Calculated properties

bare Cu(111) versus amorphous SiO2 with 4.1 OH per nm², initial uptake of (cyclopentadienyl)tris(dimethylamido)hafnium after the inhibitor benzenethiol (100 Pa; a layer with a one-molecule gap in each cell wherever it stays), precursor at 10 Pa by transition-state theory on optB88-vdW//r²SCAN+rVV10 (no better than guessing on published processes) (remark: r2SCAN+rVV10 missed its lab check on sticking probabilities; first steps on ideal surfaces, not a film's selectivity; one patch of a glass that a learned potential made; the limits are for a further step that takes 1 s or no time; the slab has a lower form; this approach missed its lab check on selectivity; uptake on Cu(111) is rough) => log10 uptake-rate ratio, Cu(111) over SiO2, at 150 °C (lower bound) -28.4, log10 uptake-rate ratio, Cu(111) over SiO2, at 250 °C (lower bound) -24.2, upper end of the range of log10(rate on Cu(111) / rate on SiO2) for uptake at 150 °C -17.8, upper end of the range of log10(rate on Cu(111) / rate on SiO2) for uptake at 250 °C -15.6